First-principles data

## Ni3Hf7S14 [P-3]
DFT-r2SCAN results
V/N: 19 Å^3/atom